Simulation summary

compound & space group & method & rms displacement of Ba along c at 298 K [Å] & rms thermal displacement of Ba atoms normal to the c axis at 298 K [Å] & rms displacement of Ge along c at 298 K [Å] & rms thermal displacement of Ge atoms normal to the c axis at 298 K [Å] & rms displacement of O along c at 298 K [Å] & rms thermal displacement of O atoms normal to the c axis at 298 K [Å] \\
\hline
Ba$_9$Ge$_4$O & I4/m, no. 87 & r2SCAN & 0.147 & 0.152 & 0.123 & 0.129 & 0.122 & 0.120 \\